DFT results

compound & symmetry & system & functional & remark & activation energy for interstitial diffusion at equilibrium under Ta-rich conditions, referenced to the most stable site [eV] & activation energy for interstitial diffusion at equilibrium under C-rich conditions, referenced to the most stable site [eV] \\
\hline
trigonal Ta2C & P-3m1 & platinum impurity atoms dissolved, chemical potentials bounded by the elemental phases or spontaneous vacancy formation, competing compounds not considered & PBEsol on r²SCAN geometries & not checked against measurements; this route is in doubt & 6.47 & 7.47 \\